First-principles data

Formula; Case; Theory; Remark; Result
amorphous InZnO_x (In/Zn = 1/2); "Zn atom (bonded to 4 O; 3.37 Å from the defect) at an O vacancy holding one H (charge -1; as H on metal; the missing O was bonded to 2 In and 2 Zn; nearest metals Zn at 1.9 Å, In at 2.1 Å, In at 2.3 Å, Zn at 2.7 Å and Zn at 3.2 Å)"; r²SCAN; "such values missed their lab check; a learned potential made the glass; it may ionize in a larger cell; metals trap two of the electrons, and in HSE06 such forms are almost never as stable as charge +1"; "⁶⁷Zn quadrupole coupling C_Q (eQV_zz/h) 18.7 MHz; EFG asymmetry parameter η 0.41"
amorphous GaZnO_x (Ga/Zn = 1/1); "Zn atom (bonded to 3 O and 1 H; to 4 O without the defect; 1.67 Å from the defect) at an O vacancy holding two H (charge 0; as two H on metals; the missing O was bonded to 2 Ga and 1 Zn; nearest metals Ga at 1.7 Å, Ga at 2.9 Å, Ga at 3.1 Å, Zn at 3.6 Å and Ga at 3.7 Å)"; HSE06 on r2SCAN geometries; "such values missed their lab check; a learned potential made the glass; includes a lasting rearrangement of the glass"; ⁶⁷Zn quadrupole coupling C_Q (eQV_zz/h) 11.9 MHz
amorphous In-Ga-Zn-O (In:Ga:Zn = 1:3:2); "Zn atom (bonded to 5 O; to 4 O without the defect; 3.26 Å from the defect) at interstitial H (charge -1; as H on metal; nearest metals In at 1.8 Å, In at 2.3 Å, Ga at 2.4 Å, Ga at 2.7 Å and Ga at 3.1 Å)"; r²SCAN; "such values missed their lab check; a learned potential made the glass; usually not the lowest form at this charge; includes a lasting rearrangement of the glass"; "⁶⁷Zn quadrupole coupling C_Q (eQV_zz/h) 36.6 MHz; EFG asymmetry parameter η 0.09"
amorphous Ga-Zn oxide (Ga:Zn = 1:5); "Zn atom (bonded to 4 O; 3.34 Å from the defect) at an O vacancy holding one H (charge +1; as H on metal; the missing O was bonded to 2 Ga and 1 Zn; nearest metals Ga at 1.7 Å, Zn at 2.0 Å, Ga at 2.9 Å, Zn at 3.1 Å and Ga at 3.4 Å)"; LAK on r2SCAN geometries; "such values missed their lab check; a learned potential made the glass"; ⁶⁷Zn quadrupole coupling C_Q (eQV_zz/h) -19.5 MHz
amorphous InZnO_x (In/Zn = 1/3); Zn atom (bonded to 4 O at 1.93 to 2.10 Å), melt-quench model no. 6, without defects; r2SCAN with semicore states; "such values missed their lab check; a learned potential made the glass"; ⁶⁷Zn quadrupole coupling C_Q (eQV_zz/h) 22.1 MHz
amorphous InZnO_x (In/Zn = 1/5); "Zn atom (bonded to 4 O; 3.47 Å from the defect) at interstitial H (charge -1; as H on metal; nearest metals Zn at 1.7 Å, Zn at 1.7 Å, Zn at 2.9 Å, Zn at 3.1 Å and Zn at 3.2 Å)"; LAK on r2SCAN geometries; "such values missed their lab check; a learned potential made the glass; usually not the lowest form at this charge; the sign means little, as η is near 1"; ⁶⁷Zn quadrupole coupling C_Q (eQV_zz/h) -17.4 MHz
amorphous In-Ga-Zn-O (In:Ga:Zn = 1:2:1); "Zn atom (bonded to 5 O; 3.83 Å from the defect) at interstitial H (charge -1; as H on metal; nearest metals Ga at 1.6 Å, Ga at 1.8 Å, Ga at 2.8 Å, In at 3.0 Å and Ga at 3.2 Å)"; r²SCAN; "such values missed their lab check; a learned potential made the glass; usually not the lowest form at this charge"; "⁶⁷Zn quadrupole coupling C_Q (eQV_zz/h) 18.5 MHz; EFG asymmetry parameter η 0.22"
amorphous In-Ga-Zn-O (In:Ga:Zn = 1:1:4); "Zn atom (bonded to 4 O and 1 H; to 4 O without the defect; 1.70 Å from the defect) at an O vacancy with one H 4.2 Å away (charge -1; as H on metal; the missing O was bonded to 4 Zn; the metals nearest to the vacant site are Zn at 1.5 Å, Zn at 1.7 Å, In at 2.1 Å, Zn at 2.7 Å and Zn at 3.3 Å)"; r²SCAN; "such values missed their lab check; a learned potential made the glass; it may ionize in a larger cell; metals trap two of the electrons, and in HSE06 such forms are almost never as stable as charge +1"; "⁶⁷Zn quadrupole coupling C_Q (eQV_zz/h) 8.4 MHz; EFG asymmetry parameter η 0.66"
amorphous In-Ga-Zn-O (In:Ga:Zn = 1:3:6); Zn atom (bonded to 4 O at 1.88 to 2.13 Å), melt-quench model no. 6, without defects; LAK on r2SCAN geometries; "such values missed their lab check; a learned potential made the glass"; ⁶⁷Zn quadrupole coupling C_Q (eQV_zz/h) 31.9 MHz
amorphous In-Ga-Zn-O (In:Ga:Zn = 1:4:1); "Zn atom (with a share of the trapped electrons; neighbours O at 1.98 and 2.07 Å; nearest metal Ga at 2.47 Å; 1.25 Å from the defect) at an O vacancy (charge 0; the missing O was bonded to 2 Ga and 1 Zn; nearest metals Zn at 1.3 Å, Ga at 1.5 Å, Ga at 2.9 Å, Ga at 3.2 Å and Ga at 3.3 Å)"; r²SCAN; "such values missed their lab check; a learned potential made the glass; the sign means little, as η is near 1"; "⁶⁷Zn quadrupole coupling C_Q (eQV_zz/h) -33.0 MHz; EFG asymmetry parameter η 0.93"
amorphous In-Ga-Zn-O (In:Ga:Zn = 5:1:3); Zn atom (bonded to 4 O at 1.91 to 2.02 Å), melt-quench model no. 5, without defects; r2SCAN with semicore states; "such values missed their lab check; a learned potential made the glass"; ⁶⁷Zn quadrupole coupling C_Q (eQV_zz/h) 10.4 MHz
amorphous In-Ga-Zn-O (In:Ga:Zn = 2:1:1); "Zn atom (neighbours O at 1.98, 2.02, 2.06 and 2.19 Å; H at 1.85 Å; nearest metal Ga at 2.87 Å; 1.75 Å from the defect) at an O vacancy holding two H (charge 0; as two H on metals; the missing O was bonded to 1 In, 2 Ga and 1 Zn; nearest metals Ga at 1.7 Å, Zn at 1.8 Å, In at 2.2 Å, Ga at 3.1 Å and In at 3.7 Å)"; LAK on r2SCAN geometries; "such values missed their lab check; a learned potential made the glass"; "⁶⁷Zn quadrupole coupling C_Q (eQV_zz/h) 20.5 MHz; EFG asymmetry parameter η 0.66"
amorphous GaZnO_x (Ga/Zn = 5/1); "Zn atom (bonded to 4 O; to 6 O without the defect; 2.60 Å from the defect) at an O vacancy (charge 0; the missing O was bonded to 3 Ga and 1 Zn; nearest metals Ga at 1.4 Å, Ga at 1.8 Å, Zn at 2.6 Å, Ga at 2.8 Å and Ga at 3.5 Å)"; r²SCAN; "such values missed their lab check; a learned potential made the glass; includes a lasting rearrangement of the glass"; "⁶⁷Zn quadrupole coupling C_Q (eQV_zz/h) 13.8 MHz; EFG asymmetry parameter η 0.25"
amorphous GaZnO_x (Ga/Zn = 1/2); "Zn atom (bonded to 4 O; 1.92 Å from the defect) at an O vacancy (charge +2; the missing O was bonded to 4 Zn; nearest metals Zn at 1.9 Å, Zn at 2.1 Å, Zn at 2.4 Å, Zn at 3.0 Å and Zn at 3.3 Å)"; HSE06 on r2SCAN geometries; "such values missed their lab check; a learned potential made the glass"; ⁶⁷Zn quadrupole coupling C_Q (eQV_zz/h) 29.9 MHz
amorphous In-Ga-Zn-O (In:Ga:Zn = 1:1:2); "Zn atom (bonded to 4 O; 3.27 Å from the defect) at interstitial H (charge -1; as a hydroxyl; nearest metals Zn at 2.5 Å, Zn at 2.6 Å, Ga at 2.7 Å, In at 2.9 Å and Zn at 3.0 Å)"; HSE06 on r2SCAN geometries; "such values missed their lab check; a learned potential made the glass; metals trap two of the electrons, and in HSE06 such forms are almost never as stable as charge +1; includes a lasting rearrangement of the glass"; ⁶⁷Zn quadrupole coupling C_Q (eQV_zz/h) 22.6 MHz
amorphous In-Ga-Zn-O (In:Ga:Zn = 5:1:6); Zn atom (bonded to 4 O at 1.88 to 2.03 Å), melt-quench model no. 6, without defects; LAK on r2SCAN geometries; "such values missed their lab check; a learned potential made the glass"; ⁶⁷Zn quadrupole coupling C_Q (eQV_zz/h) -22.8 MHz
amorphous InZnO_x (In/Zn = 2/1); "Zn atom (bonded to 4 O; 3.65 Å from the defect) (the lower in coupling of 2 such) at an O vacancy (charge +2; the missing O was bonded to 1 In and 3 Zn; nearest metals Zn at 1.9 Å, Zn at 2.3 Å, Zn at 2.4 Å, In at 2.5 Å and In at 3.3 Å)"; r²SCAN; "such values missed their lab check; a learned potential made the glass; the sign means little, as η is near 1"; "⁶⁷Zn quadrupole coupling C_Q (eQV_zz/h) 14.2 MHz; EFG asymmetry parameter η 0.95"
non-crystalline InGaZnO₄ formed by cooling at 3 kelvin per picosecond; "Zn atom (bonded to 5 O; 3.91 Å from the defect) at an O vacancy holding one H (charge -1; as H on metal; the missing O was bonded to 2 Ga and 2 Zn; nearest metals Ga at 1.6 Å, Zn at 1.7 Å, Zn at 2.0 Å, Ga at 2.5 Å and Zn at 3.4 Å)"; HSE06 on r2SCAN geometries; "such values missed their lab check; a learned potential made the glass; it may ionize in a larger cell; metals trap two of the electrons, and in HSE06 such forms are almost never as stable as charge +1"; ⁶⁷Zn quadrupole coupling C_Q (eQV_zz/h) 16.0 MHz
amorphous In-Ga-Zn-O (In:Ga:Zn = 3:2:1); "Zn atom (bonded to 6 O; 3.59 Å from the defect) at interstitial H (charge -1; as H on metal; nearest metals In at 1.8 Å, In at 2.2 Å, Zn at 2.8 Å, In at 3.2 Å and Ga at 3.4 Å)"; LAK on r2SCAN geometries; "such values missed their lab check; a learned potential made the glass; usually not the lowest form at this charge"; ⁶⁷Zn quadrupole coupling C_Q (eQV_zz/h) 20.9 MHz
amorphous In-Ga-Zn-O (In:Ga:Zn = 2:3:1); Zn atom (bonded to 5 O at 1.93 to 2.20 Å), melt-quench model no. 5, without defects; LAK on r2SCAN geometries; "such values missed their lab check; a learned potential made the glass"; ⁶⁷Zn quadrupole coupling C_Q (eQV_zz/h) -21.7 MHz
amorphous In-Ga-Zn oxide (In:Ga:Zn = 2:1:3); "Zn atom (bonded to 5 O; 2.62 Å from the defect) at interstitial H (charge +1; as a hydroxyl; nearest metals Ga at 2.4 Å, Zn at 2.6 Å, Zn at 2.7 Å, In at 2.7 Å and Ga at 3.0 Å)"; HSE06 on r2SCAN geometries; "such values missed their lab check; a learned potential made the glass; the sign means little, as η is near 1"; ⁶⁷Zn quadrupole coupling C_Q (eQV_zz/h) -22.2 MHz
amorphous Ga-Zn oxide (Ga:Zn = 2:1); Zn atom (bonded to 4 O at 1.93 to 2.00 Å), defect-free, quenched sample 3; LAK on r2SCAN geometries; "such values missed their lab check; a learned potential made the glass"; ⁶⁷Zn quadrupole coupling C_Q (eQV_zz/h) -11.8 MHz